Calculated properties

* SnGeSb₄Te₈ (space group No. 8): PBE+D3(BJ) atomic volume 31.0 Å^3/atom